First-principles data

Calculations on MgGeSb2 in I-42d (at 1.5 GPa) with PBEsol (remark: without LO-TO splitting) yield a top zone-centre optical mode of 268 cm^-1.

Calculations on AgTi5 in #187 with PET-MAD-S 1.6 (machine-learned potential) yield an incompressibility of 97 GPa.

With rev-vdW-DF2, we obtain for In3Al2As3P2 in #160 a calculated Eg (direct) of 0.431 eV.

With r²SCAN, we obtain for Cs2ThBr6 in #164 (remark: doubtful) a hole effective mass (harmonic mean over directions) of 1.620 m0.